At the r²SCAN level, CrPd6Zn (space group P4/mmm) (spins up-up-down) shows a net magnetic moment μ of 0.09 μB per atom.
According to PBEsol, Rh2Co (space group C2/m) has a minimum distance from Rh to its nearest neighbors of 2.545 angstrom and a distance from rhodium to the furthest atom in its first coordination sphere of 2.693 angstrom.
At the TASK level, B5AlN4P2 (space group R3) (+0.5% (0001) biaxial strain) shows an electron effective mass of 0.65 m_0.
At the EAM (force field) level, Ti3Cu4 (space group I4/mmm) (-1.5% axial strain in the [110] direction) (remark: doubtful: it relaxed to a cell whose proportions differ from the given one's by over 8%) shows an energy difference ΔE with respect to the unstrained lattice of 0.998 meV per atom and a longitudinal stress in uniaxial tension (+) or compression (−) of -1.460 GPa.
According to LDA, UPtSb (space group P63/mmc) has a calculated E_gap of 0.00 eV.
According to PBEsol, LaZnGe2 (space group P21/m) has a formation energy per atom of -0.59 eV/atom.
According to PBEsol, MnNiZn6 (space group I4/mmm) has a net magnetic moment μ of 0.00 μB per atom.
At the r²SCAN level, delafossite RhPdO2 (-0.8% axial strain in the [0001] direction) shows an average volume per atom of 12.1 Å³ per atom.
According to PBEsol, BaBiSbO6 (space group P312) (in the BaBiAsO6 lattice) has a second-order elastic constant C13 of 79.53 GPa, a second-order elastic constant C33 of 122.3 GPa, a second-order elastic constant C44 of 41.59 GPa, a Poisson's ratio (Hill) of 0.361, a longitudinal acoustic velocity (polycrystalline average) of 4.936 km s⁻¹ and a polycrystalline transverse sound velocity of 2.299 km s⁻¹.
According to r²SCAN, V5Ge3 (space group P63/mcm) (+3% biaxial strain in the (0001) plane) (remark: doubtful) has a net magnetic moment μ of 0.35 μB per atom.
At the HSE06 level, Zn5Te2SSe2 (space group P1) (P1-ordered, unlike-pair fraction 39%) shows a formation energy per atom of -0.77 eV/atom.
According to HSE06, PtV2Ge4 (space group R-3m) (in the PtNi2Ge4 lattice) has a net magnetic moment μ of 0.64 μB per atom.